First-principles data

Q: What does HSE06 give for ZnGa4As4S (space group R3m)?
A: The cell volume per atom is 22 Å3/atom.

Q: What does r²SCAN give for tetragonal Cu1 Ge2 Hf2 (space group P4/mbm)?
A: The cell volume per atom is 17 Å3/atom.